Formula, Symmetry, Theory, Remark, Result, lab value
HfMoTc2, "Fm-3m, cubic", r2SCAN, -, atomic volume 15.9 Å^3/atom, -
Ca2VO3, P-3m1, r2SCAN+U, without scattering by spins, "lattice thermal conductivity along the a axis at 300 K from the Boltzmann transport equation with r2SCAN+U 26.73 W/(m K); lattice thermal conductivity along the b axis at 300 K (BTE, r2SCAN+U) 26.73 W/(m K); κph ∥ c (300 K, BTE, r2SCAN with Hubbard U) 24.22 W/(m K); lattice thermal conductivity along the most conductive direction at 300 K (BTE, r2SCAN+U) 26.73 W/(m K); κl,avg (300 K, isotopically pure, BTE, r²SCAN+U) 26.75 W/(m K)", -
EuCu3O4, "Pm-3n, cubic", r2SCAN+U, -, total magnetic moment per atom 0.50 Bohr magnetons per atom, -
H-phase Ti2AlC, -, r2SCAN, -, calculated density 4.03 g/cm^3; decomposition energy (negative if stable) -13 meV/atom; cohesive energy Ec 5.94 eV per atom; D(EF) 0.31 per eV per atom, density = 4.1 g/cm³ (211 MAX phase)